First-principles data

| compound | space group | system | functional | remark | substitution energy [eV] |
|---|---|---|---|---|---|
| MgCd5Te6 | P-4m2 | Sb substituting for Te (site 1 of 3), 1 in 12 | r2SCAN meta-GGA | - | 1.8 |
| Fe3Ge | Pm-3m | Ni substituting for Fe, 1 in 24 | PET-OMat-S (machine-learned potential) | - | -0.1 |
| BeCdGe<sub>2</sub>P<sub>4</sub> | I-4, tetragonal | Cd-site Cu, substituted fraction x = 1/5 | DFT-LDA | doubtful: it includes the strain energy of another functional's geometry | 0.2 |
| Au<sub>7</sub>In<sub>6</sub>Sn<sub>2</sub> | R3, rhombohedral | In-site Ge (11-fold site), substituted fraction x = 1/12 | r²SCAN+SOC | doubtful: it includes the strain energy of another functional's geometry | 0.5 |
| Ag2ClBr | I-42d | S substituting for Cl, 1 in 8 | DFT (PBEsol) | - | 1.2 |
| LaYAuSi<sub>3</sub> | Fmmm, orthorhombic | Au-site Zn, substituted fraction x = 1/4 | vdW-DF-C09 | doubtful: it includes the strain energy of another functional's geometry | 0.9 |
| Mo<sub>3</sub>N<sub>2</sub> | R-3m, rhombohedral | N-site C, substituted fraction x = 1/14 | DFT (PBEsol) | - | 1.0 |
| ThTa<sub>2</sub>O<sub>7</sub> | C2/m, monoclinic | O-site N (site 1 of 7), substituted fraction x = 1/28 | DFT (PBEsol) | - | 5.1 |